tetragonal Ti<sub>2</sub>Rh<sub>2</sub>AsP in P-4m2, at the lattice parameters of Zr<sub>2</sub>Rh<sub>2</sub>AsP | r²SCAN (remark: doubtful) | ⟨ε<sub>∞</sub>⟩: 18.02 | static refractive index n(0) averaged over directions: 4.245
monoclinic Sr<sub>2</sub>Hf<sub>2</sub>ZrO<sub>8</sub> in C2/m | GGA-PBEsol | ⟨ε<sub>∞</sub>⟩: 3.876 | static refractive index n(0) averaged over directions: 1.969